Computed values

InGaZnO<sub>4</sub> (IGZO) (space group #10), substitutional Sn on the Ga site next to the O self-interstitial, Ga and Zn ordered in rows, charge 0, spin 1/2, about C1 symmetry, nucleus: In with 6 O at 2.14 to 2.22 Å, 4.04 Å from the atom with the most spin / PBEsol on HSE06 geometries (remark: this charge is never the stable one; the isotropic part lacks core polarization) / isotropic hyperfine coupling constant a<sub>iso</sub> for ¹¹⁵In -16.0 MHz / ¹¹⁵In dipolar hyperfine coupling T (A∥ = A<sub>iso</sub> + 2T) 2.29 MHz
bixbyite indium oxide (space group #206), substitutional N on the O site, charge +3, spin 1, about C1 symmetry, nucleus: In with 5 O at 2.06 to 2.37 Å and 1 N at 2.32 Å, 2.32 Å from the atom with the most spin / PBEsol on HSE06 geometries (remark: the isotropic part lacks core polarization) / isotropic hyperfine coupling constant a<sub>iso</sub> for ¹¹⁵In -3.50 MHz / ¹¹⁵In dipolar hyperfine coupling T (A∥ = A<sub>iso</sub> + 2T) 5.95 MHz